First-principles data

In5ScTi4 (P4/mmm), (1 1 0) surface plane, film 8.5 angstroms in thickness | GGA-PBEsol | work function: 4.06 eV
Zn3Zr (Pm-3m), point defect Ta(Zr), 1 of 8 replaced | HSE | DOS near EF (about ±0.4 eV): 0.504 states/eV per atom
Ni5PtSn2 (I4/mmm) | r²SCAN | DOS near EF (about ±0.4 eV): 0.684 states/eV per atom
Ta3W3Mo (R3m), V substituting for Mo, 1 in 4 | r²SCAN | DOS near EF (about ±0.4 eV): 0.646 states/eV per atom
Cd2O4Sn (C2/m), (1 1 0) surface plane, film 12.5 angstroms in thickness | r²SCAN | E_vac − E_CBM: 5.29 eV
Fe4RhPd4 (I4/mmm), (110) surface, 11.2 Å film | r²SCAN | work function: 4.42 eV
Pt5Ru (P4/mmm) | GGA-PBEsol | B0: 297 GPa
F6NaPdTl2 (I4/mmm), neutral point defect Pd(i), pure-element reservoirs, 30-atom supercell | SevenNet-0 (machine-learned potential) (remark: doubtful) | defect formation energy: 1.06 eV
O12UY6 (R-3), neutral point defect Y(i), pure-element reservoirs, 38-atom supercell | GAM (remark: doubtful: it includes the strain energy of another functional's geometry) | defect formation energy: 0.28 eV
vacancy-ordered double perovskite Br6Cs2Sn (Fm-3m) | PET-MAD-S 1.6+D3(BJ) (machine-learned potential) | enthalpy of formation: -1.66 eV atom⁻¹
ordered CdS0.5Te0.5 (Pmn2_1), (1 0 0) surface plane, film 10.9 angstroms in thickness | BLYP+D3 | E_vac − E_CBM: 3.71 eV
Ga2RuSc3Zn3 (P-62m) | r²SCAN | B0: 96 GPa
Bi3S4 (R-3m), point defect P(S) (3-fold site), 1 of 16 replaced | r2SCAN+D3(BJ) | DOS near EF (about ±0.4 eV): 0.300 states/eV per atom
ordered CdS0.6Te0.4 (Imm2) | MS-B86bl (remark: doubtful: it includes the strain energy of another functional's geometry) | enthalpy of formation: -0.50 eV atom⁻¹
FrRb2Ag3As2 (R-3m), neutral F interstitial, 32-atom cell | HSE | theoretical largest gap near EF: 1.113 eV | theoretical gap between the highest occupied and lowest unoccupied levels: 0.000 eV
Ga5Al2As2Sb5 (P1) | GGA-PBEsol | theoretical gap between the highest occupied and lowest unoccupied levels: 0.070 eV
ordered Sn0.6Ge0.4Se2 (C2/m) | rVV10 | wavenumber of the lowest-lying optical phonon at the Brillouin zone centre (negative if imaginary): 28.53 1/cm
Cu4MgTi (F-43m), point defect Hf(Ti), 1 of 4 replaced | HSE (remark: doubtful: it includes the strain energy of another functional's geometry) | substitution energy: -0.60 eV
Ta2WVS8 (P3m1), As substituting for S (site 6 of 8), 1 in 24 | rVV10 | DOS near EF (about ±0.4 eV): 0.564 states/eV per atom | spin polarization P close to the Fermi level: -7.97 % | M_tot per cell: 2.957 μ_B | largest atomic spin magnetic moment: 0.888 μ_B
Mg3HfAu4 (P4/mmm), (110) surface, 11.4 Å film | MS-PBEl | DOS near EF (about ±0.2 eV): 0.507 states/eV per atom
Mo3TiV8 (P3m1), point defect Pb(Mo) (next to 3 Mo, 1 Ti and 12 V), 1 of 9 replaced | r2SCAN+SOC | substitution energy: 1.32 eV
SSnTe (C2) | HSE | DOS near EF (about ±0.4 eV): 0.178 states/eV per atom
GeMnPt (P-6m2), (11-20) surface plane, film 8.5 angstroms in thickness | GGA-PBEsol | magnetization M: 1.23 μB per atom
CGaHf3 (Cmcm), neutral point defect V(C), pure-element reservoirs, 30-atom supercell | SCAN+rVV10 (remark: doubtful: it includes the strain energy of another functional's geometry) | defect formation energy: 3.16 eV
Li2O (Pnma), (010) surface, 6.2 Å film | optB88-vdW | surface energy γ: 0.98 J m-2
Au2Mg2Y (I4/mmm), (1 0 0) surface plane, film 6.1 angstroms in thickness | TM | work function: 3.67 eV
Ag5La4Sr, (110) film, thickness ~8 Å, Au replacing the outermost Ag atoms | BEEF-vdW | DOS near EF (about ±0.2 eV): 1.038 states/eV per atom
Pt5Ni7 (C2/m), (001) surface, 5.5 Å film | HSE (remark: doubtful: it includes the strain energy of another functional's geometry) | surface energy γ: 2.02 J m-2
Sr5Mg4Zn (P4/mmm) | BEEF-vdW (remark: doubtful: it includes the strain energy of another functional's geometry) | enthalpy of formation: -0.08 eV atom⁻¹
YPd6Sb4 (P-6m2), P substituting for Sb (6-fold site), 1 in 12 | r²SCAN | substitution energy: -0.23 eV
EuHg3 (P6_3/mmc), (0001) surface plane, film 10.1 angstroms in thickness | PET-OMat-S (machine-learned potential) (remark: not the ground state) | surface energy γ: 0.40 J m-2
SrBeSbH (P3m1), (11-20) surface, 16.8 Å film | LDA | E_vac − E_CBM: 3.41 eV